| crystal | system | functional | remark | XPS chemical shift ΔE$_{b}$ of the Zn 2p level relative to its mean in the defect-free film [eV] |
|---|---|---|---|---|
| amorphous In-Zn oxide (In:Zn = 1:5) | Zn atom (neighbours O at 1.94, 2.00 and 2.01 Å; H at 1.74 Å; nearest metal Zn at 2.74 Å; 1.74 Å from the defect) at an O vacancy holding one H (charge +1; as H on metal; the missing O was bonded to 2 In and 1 Zn; nearest metals Zn at 2.0 Å, In at 2.1 Å, In at 2.5 Å, Zn at 2.8 Å and Zn at 3.2 Å) | r2SCAN ΔSCF | not checked against measurements; a learned potential made the glass; without the cell's charged background, about 0.2 eV higher per unit of positive charge | 0.25 |
| amorphous In-Zn-O with In:Zn = 1:3 | Zn atom (neighbours O at 1.88, 1.89 and 1.90 Å; nearest metal Zn at 2.74 Å; 2.22 Å from the defect) at an O vacancy (charge +2; the missing O was bonded to 1 In and 3 Zn; nearest metals Zn at 2.2 Å, Zn at 2.2 Å, In at 2.6 Å, Zn at 2.6 Å and Zn at 3.5 Å) | HSE06 ΔSCF on r2SCAN geometries | not checked against measurements; a learned potential made the glass; without the cell's charged background, about 0.2 eV higher per unit of positive charge | 0.87 |